First-principles data

Ge2SnSiO8 (#1) | revPBE+D3(BJ) (remark: doubtful: it includes the strain energy of another functional's geometry) | energy of mixing from GeSiO4 and GeSnO4 in the C2 structure -2.794 meV/atom